{"formula": "O-site N near the a-HfO2/a-InGa3Zn2O8 interface", "case": "1.9 Å into the amorphous HfO2 from interface 1, at a site bonded to 3 Hf + 1 Zn", "xc": "HSE06", "remark": "one site in one model; includes a wider rearrangement of the stack; not converged with the cell's size; this method missed its lab check", "ε_vert(+5→+4) − E_VBM(a-InGa3Zn2O8) [eV]": 3.53, "ionic relaxation energy in charge state +4 after a vertical transition from charge state +5 [eV]": 1.58, "ε_vert(+4→+5) − E_VBM(a-InGa3Zn2O8) [eV]": 0.66, "ionic relaxation energy in charge state +5 after a vertical transition from charge state +4 [eV]": 1.30, "total mass-weighted displacement, +5/+4 [amu^½ Å]": 4.9}